Formula; Symmetry; Theory; Result; experiment
CsAg3F6; P1; r2SCAN meta-GGA; net spin moment 0.00 μ_B/atom; -
K2TcI4Br2; C2/m; r2SCAN+rVV10; "electron effective mass at 5° from c* 1.4 m_0; electron effective mass along a direction 5° from [100] 2.4 m_0; electron mass parallel to the b-axis 6.4 m_0"; -
Fe3Pd4; C2/m; r2SCAN meta-GGA; "ρ × λ (worst axis) 14.2 ×10⁻¹⁶ Ω m²; charge-current spin polarization Pj 60 %"; -
NdNi4B; P6/mmm; r2SCAN meta-GGA; "real part of the dielectric constant at a wavelength of 633 nm -7.3; ε2 at 633 nm 27"; -
TaAl10; Fd-3m; r2SCAN meta-GGA; "lightness in the CIE L*a*b* color space 84; a* (CIELAB colour) 1; CIE 1976 b* coordinate -1; C* 1"; -
KLuAgTe3; P21/m; r2SCAN+rVV10; density of electronic states at εF 0.35 per eV per atom; -
Y4Ru2Zn; R-3m; r2SCAN meta-GGA; "principal component of the electric field gradient at the ruthenium site 0.22 ×10²¹ V/m²; asymmetry parameter η of the Ru EFG tensor 0.00; Ru NQCC (absolute value) 2.43 MHz; highest NQR transition frequency for Ru 0.728 MHz; principal component of the electric field gradient at the zinc site -0.42 ×10²¹ V/m²; asymmetry parameter η of the Zn EFG tensor 0.00"; -
Y5MgGa4; P4/mmm; r2SCAN meta-GGA; "average Y Bader charge 1.37 e; average Mg Bader charge -0.58 e; average Ga Bader charge -1.57 e"; -
V2MoPt; P4/mmm; r2SCAN meta-GGA; "occupation n_3d per V atom 3.8; vanadium 3d band centre (filled states only, Fermi level at zero) -2.15 eV; occupation n_4d per Mo atom 5.4; molybdenum 4d band centre (filled states only, Fermi level at zero) -2.57 eV; occupation n_5d per Pt atom 8.9; platinum 5d band centre (filled states only, Fermi level at zero) -4.23 eV"; -
TbCr2Si2; I4/mmm; r2SCAN meta-GGA; "imaginary part of the interband dielectric function at 3 eV 18; imaginary part of the interband dielectric function at 5 eV 7.4"; -
Na3ZrF7; Cm; r2SCAN meta-GGA; E_f -3.51 eV atom⁻¹; -
silver telluride; P4/nmm; r2SCAN meta-GGA; E_f -0.07 eV atom⁻¹; Ag2Te (orthorhombic): formation enthalpy -36 kJ/mol (298 K)
C5H11NNiO7S; P21; r2SCAN+rVV10; "occupation n_2p per N atom 3.8; N 2p-band center vs. VBM (occupied states) -5.70 eV; occupation n_1s per H atom 0.5; H 1s-band center vs. VBM (occupied states) -7.08 eV; occupation n_3d per Ni atom 8.3; Ni 3d-band center vs. VBM (occupied states) -1.30 eV"; -
Hf2NiPt; P21/m; r2SCAN meta-GGA; bulk elastic modulus 176 GPa; -
Ti3CrRh2; P4/mmm; r2SCAN meta-GGA; "distance between the nearest titanium and chromium atoms 2.61 angstrom; distance between the nearest titanium and rhodium atoms 2.64 angstrom"; -
C10H6N2O4S2; P21/c; r2SCAN+rVV10; "conduction-band density-of-states effective mass 11 m_0; conduction band effective density of states Nc at 300 K 8.6e+20 per cm³; energy offset of the second conduction band from the first 0.00 eV; effective mass (holes) 11 m_0; hole density-of-states effective mass 17 m_0; effective valence band density of states (300 K) 1.7e+21 per cm³"; -
La2MgGa7; P-4m2; r2SCAN meta-GGA; "occupation n_5d per La atom 2.1; lanthanum 5d band centre (filled states only, Fermi level at zero) -2.67 eV; occupation n_4f per La atom 0.2; lanthanum 4f band centre (filled states only, Fermi level at zero) -1.52 eV; occupation n_4s per Ga atom 1.0; gallium 4s band centre (filled states only, Fermi level at zero) -7.05 eV"; -
Nd3Co3Ga; Cmcm; r2SCAN meta-GGA; E_f -0.17 eV atom⁻¹; -
BaTiIr; P4/nmm; r2SCAN meta-GGA; "imaginary part of the interband dielectric function at 3 eV 7.7; imaginary part of the interband dielectric function at 5 eV 7.8"; -
Sr2Pt4Al3; Cmce; r2SCAN meta-GGA; density of electronic states at εF 0.37 per eV per atom; -
C12H24MnN6O8; P-1; r2SCAN+rVV10; "average N Bader charge -1.33 e; average H Bader charge 0.33 e; average Mn Bader charge 1.56 e; average C Bader charge 0.74 e; average O Bader charge -1.29 e"; -
La4CoSb2; I4/mmm; r2SCAN+rVV10; "occupation n_5s per Sb atom 1.5; antimony 5s band centre (filled states only, Fermi level at zero) -9.28 eV; occupation n_5p per Sb atom 3.8; antimony 5p band centre (filled states only, Fermi level at zero) -2.53 eV"; -
Hf3Mn2Fe; P4/mmm; r2SCAN meta-GGA; "hafnium 5d density of states at the Fermi energy per eV per hafnium atom 0.61; manganese 3d density of states at the Fermi energy per eV per manganese atom 0.83; iron 3d density of states at the Fermi energy per eV per iron atom 0.38"; -
CuSb; P63/mmc; r2SCAN meta-GGA; "average Cu Bader charge -0.04 e; average Sb Bader charge 0.04 e"; -